HSE06 with spin–orbit coupling predicts that n-type conduction in CaCuSb (space group P63/mmc) has a Seebeck coefficient α for a doping density of 1e+18/cm³ at 600 K of -5 μV K⁻¹, a Seebeck coefficient α for a doping density of 1e+19/cm³ at 600 K of -98 μV K⁻¹, a Seebeck coefficient α for a doping density of 1e+20/cm³ at 600 K of -289 μV K⁻¹ and a Seebeck coefficient α for a doping density of 1e+21/cm³ at 600 K of -141 μV K⁻¹.
HSE06 with spin–orbit coupling predicts that n-type conduction in Sr2(NO3)(OH)3 (space group P-62m) has a Seebeck coefficient α for a doping density of 1e+18/cm³ at 600 K of -705 μV K⁻¹, a Seebeck coefficient α for a doping density of 1e+19/cm³ at 600 K of -507 μV K⁻¹, a Seebeck coefficient α for a doping density of 1e+20/cm³ at 600 K of -311 μV K⁻¹ and a Seebeck coefficient α for a doping density of 1e+21/cm³ at 600 K of -132 μV K⁻¹.
r2SCAN with spin–orbit coupling gives n-type conduction in Ca3GaN3 (space group P63/m) a Seebeck coefficient α for a doping density of 1e+18/cm³ at 600 K of -417 μV K⁻¹, a Seebeck coefficient α for a doping density of 1e+19/cm³ at 600 K of -226 μV K⁻¹ and a Seebeck coefficient α for a doping density of 1e+20/cm³ at 600 K of -79 μV K⁻¹.
HSE06 with spin–orbit coupling gives n-type conduction in AgZn2AlS4 (space group I-42m) a Seebeck coefficient α for a doping density of 1e+18/cm³ at 600 K of -391 μV K⁻¹, a Seebeck coefficient α for a doping density of 1e+19/cm³ at 600 K of -202 μV K⁻¹ and a Seebeck coefficient α for a doping density of 1e+20/cm³ at 600 K of -65 μV K⁻¹.
r2SCAN with spin–orbit coupling gives n-type conduction in Ca3P4 (space group Fdd2) (remark: The undoped crystal's own electrons and holes change the coefficient by 10 μV/K or more up to 10¹⁸ per cm³ at 900 K, and the second set's often at heavier doping and lower temperature too. Those values hang on the gap, and on giving electrons and holes the same relaxation time. r2SCAN usually makes a gap too narrow. HSE06 gives these bands a gap of 1.47 eV) a Seebeck coefficient α for a doping density of 1e+18/cm³ at 600 K of -654 μV K⁻¹, a Seebeck coefficient α for a doping density of 1e+19/cm³ at 600 K of -456 μV K⁻¹, a Seebeck coefficient α for a doping density of 1e+20/cm³ at 600 K of -261 μV K⁻¹ and a Seebeck coefficient α for a doping density of 1e+21/cm³ at 600 K of -90 μV K⁻¹.
r2SCAN with spin–orbit coupling predicts that n-type conduction in CaGa2As2 (space group R-3m) (remark: The undoped crystal's own electrons and holes change the coefficient by 10 μV/K or more up to 10¹⁸ per cm³ at 300 K, up to 10¹⁹ at 600 K and up to 10¹⁹ at 900 K, and the second set's often at heavier doping and lower temperature too. Those values hang on the gap, and on giving electrons and holes the same relaxation time. r2SCAN usually makes a gap too narrow. HSE06 gives these bands a gap of 0.38 eV) has a Seebeck coefficient α for a doping density of 1e+18/cm³ at 600 K of -37 μV K⁻¹, a Seebeck coefficient α for a doping density of 1e+19/cm³ at 600 K of -264 μV K⁻¹, a Seebeck coefficient α for a doping density of 1e+20/cm³ at 600 K of -162 μV K⁻¹ and a Seebeck coefficient α for a doping density of 1e+21/cm³ at 600 K of -77 μV K⁻¹.
HSE06 with spin–orbit coupling gives p-type carriers in Bi3O4F (space group R-3m) a Seebeck coefficient α for a doping density of 1e+18/cm³ at 600 K of 801 μV K⁻¹, a Seebeck coefficient α for a doping density of 1e+19/cm³ at 600 K of 603 μV K⁻¹, a Seebeck coefficient α for a doping density of 1e+20/cm³ at 600 K of 405 μV K⁻¹ and a Seebeck coefficient α for a doping density of 1e+21/cm³ at 600 K of 210 μV K⁻¹.
DFT-HSE06 gives holes in LiDyS2 (space group R-3m) a Seebeck coefficient α for a doping density of 1e+18/cm³ at 600 K of 647 μV K⁻¹, a Seebeck coefficient α for a doping density of 1e+19/cm³ at 600 K of 449 μV K⁻¹, a Seebeck coefficient α for a doping density of 1e+20/cm³ at 600 K of 254 μV K⁻¹ and a Seebeck coefficient α for a doping density of 1e+21/cm³ at 600 K of 106 μV K⁻¹.
r2SCAN with spin–orbit coupling predicts that n-type conduction in ordered CdSn0.5Si0.5As2 (space group I-42m) (remark: The undoped crystal's own electrons and holes change the coefficient by 10 μV/K or more up to 10¹⁹ per cm³ at 300 K, up to 10¹⁹ at 600 K and up to 10²⁰ at 900 K, and the second set's often at heavier doping and lower temperature too. Those values hang on the gap, and on giving electrons and holes the same relaxation time. r2SCAN usually makes a gap too narrow) has a Seebeck coefficient α for a doping density of 1e+18/cm³ at 600 K of -48 μV K⁻¹, a Seebeck coefficient α for a doping density of 1e+19/cm³ at 600 K of -74 μV K⁻¹ and a Seebeck coefficient α for a doping density of 1e+20/cm³ at 600 K of -99 μV K⁻¹.
r2SCAN with spin–orbit coupling predicts that p-type carriers in BaSrLaBiO6 (space group P-1) has a Seebeck coefficient α for a doping density of 1e+18/cm³ at 600 K of 808 μV K⁻¹, a Seebeck coefficient α for a doping density of 1e+19/cm³ at 600 K of 609 μV K⁻¹, a Seebeck coefficient α for a doping density of 1e+20/cm³ at 600 K of 412 μV K⁻¹ and a Seebeck coefficient α for a doping density of 1e+21/cm³ at 600 K of 225 μV K⁻¹.
HSE06 with spin–orbit coupling predicts that holes in Sr2O(CN2) (space group R-3m) has a Seebeck coefficient α for a doping density of 1e+18/cm³ at 600 K of 756 μV K⁻¹, a Seebeck coefficient α for a doping density of 1e+19/cm³ at 600 K of 558 μV K⁻¹, a Seebeck coefficient α for a doping density of 1e+20/cm³ at 600 K of 362 μV K⁻¹ and a Seebeck coefficient α for a doping density of 1e+21/cm³ at 600 K of 184 μV K⁻¹.
HSE06 with spin–orbit coupling predicts that n-type conduction in BiO2 (space group C2/c) has a Seebeck coefficient α for a doping density of 1e+18/cm³ at 600 K of -613 μV K⁻¹, a Seebeck coefficient α for a doping density of 1e+19/cm³ at 600 K of -415 μV K⁻¹, a Seebeck coefficient α for a doping density of 1e+20/cm³ at 600 K of -224 μV K⁻¹ and a Seebeck coefficient α for a doping density of 1e+21/cm³ at 600 K of -69 μV K⁻¹.
r2SCAN with spin–orbit coupling predicts that n-type conduction in Mg3Ga2S6 (space group R3) has a Seebeck coefficient α for a doping density of 1e+18/cm³ at 600 K of -461 μV K⁻¹, a Seebeck coefficient α for a doping density of 1e+19/cm³ at 600 K of -267 μV K⁻¹ and a Seebeck coefficient α for a doping density of 1e+20/cm³ at 600 K of -105 μV K⁻¹.
r2SCAN with spin–orbit coupling predicts that n-type conduction in YGaO3 (space group C2/c) has a Seebeck coefficient α for a doping density of 1e+18/cm³ at 600 K of -475 μV K⁻¹, a Seebeck coefficient α for a doping density of 1e+19/cm³ at 600 K of -280 μV K⁻¹ and a Seebeck coefficient α for a doping density of 1e+20/cm³ at 600 K of -111 μV K⁻¹.
r2SCAN with spin–orbit coupling predicts that p-type carriers in β-Sn2P2O7 (space group P-1) (remark: The holes are so heavy that they may hop rather than move in bands, which the calculation assumes) has a Seebeck coefficient α for a doping density of 1e+18/cm³ at 600 K of 721 μV K⁻¹, a Seebeck coefficient α for a doping density of 1e+19/cm³ at 600 K of 523 μV K⁻¹, a Seebeck coefficient α for a doping density of 1e+20/cm³ at 600 K of 324 μV K⁻¹ and a Seebeck coefficient α for a doping density of 1e+21/cm³ at 600 K of 126 μV K⁻¹.
HSE06 with spin–orbit coupling gives p-type carriers in C4H10CaN2O10 (space group C2/c) (remark: The holes are so heavy that they may hop rather than move in bands, which the calculation assumes) a Seebeck coefficient α for a doping density of 1e+18/cm³ at 600 K of 762 μV K⁻¹, a Seebeck coefficient α for a doping density of 1e+19/cm³ at 600 K of 564 μV K⁻¹, a Seebeck coefficient α for a doping density of 1e+20/cm³ at 600 K of 364 μV K⁻¹ and a Seebeck coefficient α for a doping density of 1e+21/cm³ at 600 K of 158 μV K⁻¹.